DFT results

r2SCAN predicts that Tb3RhGe3 in #12 has a density of 8.88 g/cm³, an energy above competing phases of 2 meV/atom and a states at Fermi level of 0.46 per eV per atom.
perturbation theory (r²SCAN) gives Cu2MgSiSe4 in I-42m an electronic permittivity, as AMSET was given it of 7.2.
r2SCAN gives KBiO2 in C2/c a magnetic moment of 0.00 μB per atom.
r2SCAN gives Ni$_{4}$Cu$_{3}$NdO$_{12}$ in Im-3, no. 204 (remark: 4f moments left out) a magnetic moment of 0.20 μB per atom.
r2SCAN gives GaCdON in Pca2$_{1}$, no. 29 a formation energy of -0.92 eV per atom.
r²SCAN+U gives UNiBa$_{2}$O$_{6}$ in Fm-3m, no. 225 a formation energy of -2.94 eV per atom.
Boltzmann equation in the hybrid HSE06 predicts that ordered ZnSe$_{0.25}$S$_{0.75}$ in R3m, no. 160 has a share of the lattice thermal conductivity that is tunnelling between modes at 300 K by the Boltzmann equation in HSE06 of 2.00 %, a ratio of the best direction's lattice thermal conductivity to the worst's at 300 K by the Boltzmann equation in HSE06 of 1.13, a lattice thermal conductivity in its worst direction at 300 K by the Boltzmann equation in HSE06 of 16.68 W/(m K), a mean width of the phonons, as a share of their frequency, in HSE06 at 300 K of 1.7 % and a mean lattice thermal conductivity at 300 K by the Boltzmann equation in HSE06 of 18.13 W/(m K).
DD-RSH-CAM with spin-orbit coupling gives AlZnAsS in Pmm2, no. 25 a calculated band gap of 1.80 eV.